Computed values

pentlandite-type FeCo₈S₈, neutral S vacancy (5-fold site), 34-atom supercell, elemental reference states by r2SCAN (remark: doubtful: the cell isn't fully relaxed) -> energy of formation 4.31 eV
MgGaAlSe₂Te₂ (P1), Bi substitutional on Se (site 1 of 2), 1 out of 10 by r2SCAN -> substitutional energy 2.56 eV